First-principles data

Calculations on ScInCr2O8 (space group P-3m1) with HSE06 yield a calculated minimum direct energy gap of 2.068 eV.
Calculations on Sn4Se3SC4N4F4 (space group Pm) with HSE06 yield a calculated minimum direct energy gap of 3.595 eV.
With BEEF-vdW, we obtain for LN-type ZnSnO3 (+1.5% biaxial strain in the (11-20) plane) a calculated minimum direct energy gap of 0.958 eV. In the lab, unstrained ZnSnO3 (R3c) shows a band gap of 3.4 eV.
With HSE06, we obtain for Hf2Ni2AlAs (space group I-42d) (-1% uniaxial strain along [001]) a calculated minimum direct energy gap of 0.748 eV, a harmonic average of the effective mass of holes over crystal directions of 0.469 mₑ, an energy difference ΔE with respect to the unstrained lattice of 1.097 meV atom⁻¹ and a uniaxial normal stress (compression negative) of -2.124 GPa.
Calculations on ordered Mg0.2Cd0.8S0.6Te0.1Se0.3 (space group Pm) (at 4 GPa) with GW (G₀W₀@r²SCAN) yield a calculated minimum direct energy gap of 2.172 eV.
Calculations on Na4Li4HfTiO8 (space group P-1) with PBEsol yield a calculated minimum direct energy gap of 2.877 eV.
Calculations on Sr2Sb2O7 (space group C2/m) with PBEsol yield a calculated minimum direct energy gap of 2.436 eV.
With HSE06, we obtain for stannite Cu2CdSiTe4 (space group I-42m) a calculated minimum direct energy gap of 1.313 eV and a harmonic average of the effective mass of holes over crystal directions of 0.226 mₑ.
Calculations on Ag2CdSnS4 (space group Ama2) with evGW0@r²SCAN yield a calculated minimum direct energy gap of 0.898 eV.
With evGW0@r²SCAN, we obtain for SrPbW2O8 (space group I-4) a calculated minimum direct energy gap of 6.210 eV.
With HSE06+D3(BJ), we obtain for gamma-SeO2 (-2% biaxial strain in the (001) plane) a calculated minimum direct energy gap of 5.480 eV.
Calculations on ordered Sn0.25Ge0.5Si0.25Se2 (space group P-4) with HSE06 yield a calculated minimum direct energy gap of 2.356 eV and a 50th-percentile optical transition energy of 5.508 eV.